Computed values

rev-vdW-DF2 predicts that single Hf adatom on a free-standing pristine 1H-NbS2 monolayer (at its final position after adsorption) (remark: the same calculation in r2SCAN+rVV10 missed its lab check) has a normal distance to the central plane of the 2D layer of 2.46 angstrom.
r2SCAN+rVV10 gives one Rh atom on free-standing pristine monolayer GaS (where it lands) (remark: this method missed its lab check) a normal distance to the central plane of the 2D layer of 3.14 angstrom.
r2SCAN+rVV10 gives single Li atom on suspended graphene with a hexavacancy (one C6 ring missing) whose 6 rim atoms are each saturated with one F (at its final position after adsorption) (remark: this method missed its lab check) a normal distance to the central plane of the 2D layer of 0.01 angstrom.
r2SCAN+rVV10 predicts that an isolated Na atom on unsupported graphene with a tetravacancy centred on one C site, its three neighbours also missing (at its final position after adsorption) (remark: this method missed its lab check) has a normal distance to the central plane of the 2D layer of 1.44 angstrom.
r2SCAN+rVV10 predicts that a single Co adatom on freestanding graphene with a four-atom hole (one C and its three neighbours) passivated by one H per rim atom (6 rim atoms) (TS for passing through the sheet) has a normal distance to the central plane of the 2D layer of 0.60 angstrom, a QTAIM charge of Co of 0.69 e, an atomic moment of cobalt by Hirshfeld analysis of 1.35 μ_B, a spin moment of the whole cell (N↑ − N↓) of 1 μ_B, a d_min(Co–C) of 1.97 angstrom and an E_def(sheet) of 0.76 eV.
r2SCAN+rVV10 predicts that single Rh atom on suspended 1H-MoS2 monolayer with a 21.8° 5-7 tilt grain boundary having S-S bonds (TS for passing through the sheet) has a normal distance to the central plane of the 2D layer of 0.52 angstrom, a QTAIM charge of Rh of 0.21 e, a d_min(Rh–S) of 2.26 angstrom, a d_min(Rh–Mo) of 2.64 angstrom and an E_def(sheet) of 2.14 eV.
r2SCAN+rVV10 gives one Cu atom on free-standing monolayer 1T-ZrS2 with two S vacancies, one in each face and as close as they can be (where it lands) (remark: this method missed its lab check) a normal distance to the central plane of the 2D layer of 1.14 angstrom.
r2SCAN+rVV10 gives one Ni atom on free-standing pristine monolayer GaSe (at its deepest site) a normal distance to the central plane of the 2D layer of 0.00 angstrom, a QTAIM charge of Ni of -0.11 e, an atomic moment of nickel by Hirshfeld analysis of 0.00 μ_B, a spin moment of the whole cell (N↑ − N↓) of 0 μ_B, a d_min(Ni–Se) of 2.43 angstrom and a d_min(Ni–Ga) of 2.52 angstrom.
r2SCAN+rVV10 gives Ca adatom on free-standing 1H-WS2 monolayer with a W monovacancy (at its final position after adsorption) (remark: this method missed its lab check) a normal distance to the central plane of the 2D layer of 3.06 angstrom.
r2SCAN+rVV10 predicts that one tungsten atom on a suspended hexagonal BN single layer with one boron monovacancy (TS for passing through the sheet) has a normal distance to the central plane of the 2D layer of 0.07 angstrom, a QTAIM charge of W of 1.53 e, an atomic moment of tungsten by Hirshfeld analysis of 0.68 μ_B, a spin moment of the whole cell (N↑ − N↓) of 1 μ_B, a d_min(W–N) of 1.86 angstrom and a d_min(W–B) of 2.43 angstrom.
r2SCAN+rVV10 gives one In atom on a free-standing graphene monolayer with a divacancy and 4 substitutional O at its rim (TS for passing through the sheet) a normal distance to the central plane of the 2D layer of 0.06 angstrom, a QTAIM charge of In of 1.26 e, an atomic moment of indium by Hirshfeld analysis of 0.46 μ_B, a spin moment of the whole cell (N↑ − N↓) of 1 μ_B, a d_min(In–C) of 2.14 angstrom and a d_min(In–O) of 2.15 angstrom.
r2SCAN+rVV10 predicts that single Sr adatom on a free-standing pristine 1H-MoSe2 monolayer (TS for passing through the sheet) has a normal distance to the central plane of the 2D layer of 0.00 angstrom, a QTAIM charge of Sr of 1.17 e, an atomic moment of strontium by Hirshfeld analysis of 0.00 μ_B, a spin moment of the whole cell (N↑ − N↓) of 0 μ_B, a d_min(Sr–Mo) of 2.44 angstrom and a d_min(Sr–Se) of 2.68 angstrom.
r2SCAN+rVV10 predicts that one Sb atom on free-standing graphene with a divacancy whose 4 rim atoms are replaced by N and O in turn (where it lands) (remark: this method missed its lab check) has a normal distance to the central plane of the 2D layer of 0.94 angstrom.
r2SCAN+rVV10 gives one chromium atom on an unsupported, defect-free monolayer of 1T-PtSe2 (TS for passing through the sheet) a normal distance to the central plane of the 2D layer of 0.01 angstrom, a QTAIM charge of Cr of 1.16 e, an atomic moment of chromium by Hirshfeld analysis of 2.87 μ_B, a spin moment of the whole cell (N↑ − N↓) of 2 μ_B, a d_min(Cr–Se) of 2.34 angstrom and a d_min(Cr–Pt) of 2.50 angstrom.
r2SCAN+rVV10 predicts that one Sr atom on a free-standing graphene monolayer with a divacancy and 4 substitutional O at its rim (TS for passing through the sheet) (remark: the highest hop lies on one face, not in the crossing) has a normal distance to the central plane of the 2D layer of 1.43 angstrom, a QTAIM charge of Sr of 1.65 e, a d_min(Sr–O) of 2.25 angstrom, a d_min(Sr–C) of 2.76 angstrom and an E_def(sheet) of 2.07 eV.
r2SCAN+rVV10 predicts that Re adatom on free-standing graphene with a hexavacancy (one six-membered ring missing) whose 6 rim atoms are replaced by N (at its final position after adsorption) (remark: this method missed its lab check) has a normal distance to the central plane of the 2D layer of 0.00 angstrom.
r2SCAN+rVV10 predicts that one aluminum atom on an unsupported, defect-free monolayer of 1T-PtSe2 (at the lowest-energy site) has a normal distance to the central plane of the 2D layer of 0.76 angstrom, a QTAIM charge of Al of 2.23 e, an atomic moment of aluminum by Hirshfeld analysis of 0.01 μ_B, a spin moment of the whole cell (N↑ − N↓) of 1 μ_B, a d_min(Al–Pt) of 2.35 angstrom and a d_min(Al–Se) of 2.40 angstrom.
r2SCAN+rVV10 gives Mn adatom on freestanding h-BN monolayer with a B vacancy, biaxially stretched by 6% (TS for passing through the sheet) a normal distance to the central plane of the 2D layer of 0.00 angstrom, a QTAIM charge of Mn of 1.52 e, an atomic moment of manganese by Hirshfeld analysis of 3.63 μ_B, a spin moment of the whole cell (N↑ − N↓) of 4 μ_B, a d_min(Mn–N) of 1.82 angstrom and an E_def(sheet) of 0.55 eV.
r2SCAN+rVV10 predicts that single W atom on freestanding 1H-MoS2 monolayer with two adjacent S column vacancies (four S atoms missing) (at the lowest-energy site) has a normal distance to the central plane of the 2D layer of 0.05 angstrom, a QTAIM charge of W of 0.75 e, an atomic moment of tungsten by Hirshfeld analysis of 0.00 μ_B, a spin moment of the whole cell (N↑ − N↓) of 0 μ_B, a d_min(W–S) of 2.36 angstrom and a d_min(W–Mo) of 2.48 angstrom.
r2SCAN+rVV10 predicts that one potassium atom on an unsupported 1T-PtS2 monolayer with two sulfur vacancies, one on each side, at the closest possible distance (TS for passing through the sheet) has a normal distance to the central plane of the 2D layer of 0.30 angstrom, a QTAIM charge of K of 0.75 e, an atomic moment of potassium by Hirshfeld analysis of 0.03 μ_B, a spin moment of the whole cell (N↑ − N↓) of 1 μ_B, a d_min(K–Pt) of 2.73 angstrom and a d_min(K–S) of 2.98 angstrom.
r2SCAN+rVV10 predicts that one bismuth atom on an unsupported, defect-free monolayer of 1T-SnS2 (TS for passing through the sheet) has a normal distance to the central plane of the 2D layer of 0.04 angstrom, a QTAIM charge of Bi of 0.68 e, a d_min(Bi–S) of 2.77 angstrom, a d_min(Bi–Sn) of 2.87 angstrom and an E_def(sheet) of 4.41 eV.
r2SCAN+rVV10 predicts that one Mo atom on free-standing monolayer 1H-MoS2 with two S vacancies, one in each face and as close as they can be, at 2% biaxial tension (at the transition state for passing through) has a normal distance to the central plane of the 2D layer of 0.39 angstrom, a QTAIM charge of Mo of 0.25 e, an atomic moment of molybdenum by Hirshfeld analysis of 0.00 μ_B, a spin moment of the whole cell (N↑ − N↓) of 0 μ_B, a d(Mo-Mo)_min of 2.21 angstrom and a d_min(Mo–S) of 2.71 angstrom.
r2SCAN+rVV10 gives a single Zn atom on freestanding graphene with a double vacancy (at its final position after adsorption) (remark: this method missed its lab check) a normal distance to the central plane of the 2D layer of 2.62 angstrom.
r2SCAN+rVV10 gives one zinc atom on an unsupported, defect-free monolayer of 1T-TiS2 (at its final position after adsorption) (remark: this method missed its lab check) a normal distance to the central plane of the 2D layer of 2.29 angstrom.
r2SCAN+rVV10 predicts that Ru single atom on defective free-standing 1H-MoS2 monolayer with a seven-atom vacancy (1 Mo + its 6 S neighbours) (at the lowest-energy site) has a normal distance to the central plane of the 2D layer of 0.29 angstrom, a QTAIM charge of Ru of -0.12 e, an atomic moment of ruthenium by Hirshfeld analysis of 1.04 μ_B, a spin moment of the whole cell (N↑ − N↓) of 0 μ_B, a d_min(Ru–S) of 2.26 angstrom and a d_min(Ru–Mo) of 2.62 angstrom.
rev-vdW-DF2 gives Sn adatom on free-standing 1H-TaS2 monolayer with a Ta monovacancy (at its final position after adsorption) (remark: the same calculation in r2SCAN+rVV10 missed its lab check) a normal distance to the central plane of the 2D layer of 2.80 angstrom.
r2SCAN+rVV10 gives single Zn atom on freestanding 1H-WSe2 monolayer with two adjacent Se column vacancies (four Se atoms missing) (at its final position after adsorption) (remark: this method missed its lab check) a normal distance to the central plane of the 2D layer of 1.62 angstrom.
r2SCAN+rVV10 gives single Rh adatom on a free-standing pristine 1H-WS2 monolayer (at its final position after adsorption) (remark: this method missed its lab check) a normal distance to the central plane of the 2D layer of 2.73 angstrom.
rev-vdW-DF2 predicts that Zr adatom on free-standing 1H-TaS2 monolayer with a Ta monovacancy (at its final position after adsorption) (remark: the same calculation in r2SCAN+rVV10 missed its lab check) has a normal distance to the central plane of the 2D layer of 2.53 angstrom.
r2SCAN+rVV10 predicts that one Ru atom on free-standing pristine graphene, at 6% biaxial tension (where it lands) (remark: this method missed its lab check) has a normal distance to the central plane of the 2D layer of 1.63 angstrom.
r2SCAN+rVV10 predicts that one Mn atom on free-standing pristine monolayer 1T-ZrS2 (where it lands) (remark: this method missed its lab check) has a normal distance to the central plane of the 2D layer of 2.26 angstrom.
r2SCAN+rVV10 predicts that one Al atom on free-standing graphene with a divacancy rebuilt as three pentagons and three heptagons (where it lands) (remark: this method missed its lab check) has a normal distance to the central plane of the 2D layer of 2.07 angstrom.